DFT results

- Hf4Ga2BC (space group R3m), 1/1 superlattice: optB88-vdW (remark: doubtful: it includes the strain energy of another functional's geometry) ΔEf -0.71 eV per atom
- Li2LaYCu4P4 (space group P-3m1), 2/2 superlattice: mBEEF (remark: doubtful: it includes the strain energy of another functional's geometry) ΔEf -0.87 eV per atom
- SnZnS2, sheet, two layers, parallel, S over S: r2SCAN+rVV10 (remark: doubtful) electron work function 3.31 eV
- MgCdHg2Se4 (space group Pmm2): OFR2 (remark: doubtful: it includes the strain energy of another functional's geometry) ΔEf -0.59 eV per atom